Ta3W6NbNi2 (space group Immm) by r²SCAN → density of states within about 0.4 eV of the Fermi level 0.790 states/eV per atom
Fe3Ni3Sb2As (space group P-6) by r²SCAN (remark: not the ground state) → density of states within about 0.4 eV of the Fermi level 0.603 states/eV per atom, spin polarisation near the Fermi level -26.29 %, highest zone-centre vibration of the computed cell 277.9 cm⁻¹, largest spin moment on one atom 2.919 μB
Nb2V3Al (space group R-3m) by HSE06 → density of states within about 0.4 eV of the Fermi level 0.808 states/eV per atom
Pd5Al7 (space group I4mm) by HSE03 → density of states within about 0.4 eV of the Fermi level 0.286 states/eV per atom
Ag3Au5 (space group Amm2) by r²SCAN+SOC → density of states within about 0.4 eV of the Fermi level 0.280 states/eV per atom, energy of mixing from Au and Ag in the P63/mmc structure -64.80 meV/atom
Ge4S3Se3Te2 (space group P3m1) by r²SCAN+rVV10 → density of states within about 0.4 eV of the Fermi level 0.365 states/eV per atom
Hf4Ti4BiAsSb2 (space group Amm2) by revTPSS → density of states within about 0.4 eV of the Fermi level 0.674 states/eV per atom
RuPt3Cu2Al6 (space group I4mm) by GGA-PBEsol → density of states within about 0.4 eV of the Fermi level 0.332 states/eV per atom, highest zone-centre vibration of the computed cell 360.0 cm⁻¹
VMoCu2Al2 (space group P4mm) by HSE06 → density of states within about 0.4 eV of the Fermi level 0.342 states/eV per atom, energy of mixing from VCuAl and MoCuAl in the P4/nmm structure -6.394 meV/atom
Hf3TaSe6Te2 (space group P2/m) by HSE06 → density of states within about 0.4 eV of the Fermi level 0.238 states/eV per atom
La3Zn3Si2Ge (space group R32) by optB88-vdW → density of states within about 0.4 eV of the Fermi level 0.634 states/eV per atom, highest zone-centre vibration of the computed cell 313.1 cm⁻¹, energy of mixing from LaZnSi and LaZnGe in the P-6m2 structure 0.019 meV/atom
In5N2PSb2 (space group Imm2) by r²SCAN → density of states within about 0.4 eV of the Fermi level 0.123 states/eV per atom, highest zone-centre vibration of the computed cell 473.7 cm⁻¹
Pb3Ge4 (space group R-3m), at the lattice parameters of Sn3Ge4 by GGA-PBEsol → density of states within about 0.4 eV of the Fermi level 0.153 states/eV per atom
V5FeRu2 (space group Cmmm) by GGA-PBEsol → density of states within about 0.4 eV of the Fermi level 1.070 states/eV per atom, highest zone-centre vibration of the computed cell 309.2 cm⁻¹, energy of mixing from V5Ru3 and V5Fe3 in the Cmmm structure 13.25 meV/atom
In5N2PSbAs (space group Cm) by GGA-PBEsol → density of states within about 0.4 eV of the Fermi level 0.152 states/eV per atom, highest zone-centre vibration of the computed cell 476.3 cm⁻¹, energy of mixing from In5N2PAs2 and In5N2PSb2 in the Imm2 structure 1.239 meV/atom
IrRu3 (space group P63/mmc) by LDA → density of states within about 0.4 eV of the Fermi level 0.854 states/eV per atom